1. BaMn3Sn6 (Cmcm): PBE highest spin moment of any atom 2.580 μ_B
2. TiNi6Al (P4/mmm): PBE ΔHf -0.48 eV per atom